Simulation summary

ordered HgS0.25Te0.75 (P3m1) by DFT-PBEsol -> formation energy -0.12 eV per atom
intermetallic Mo8Pd (I4/mmm) by MACE-MPA-0 (machine-learned potential) -> formation energy 0.10 eV per atom
titanium gold boride (TiAuB) (P-3m1) by MACE-MPA-0 (machine-learned potential) -> formation energy -0.65 eV per atom
intermetallic Sr2ZnAl (R3m) by rev-vdW-DF2 -> formation energy -0.19 eV per atom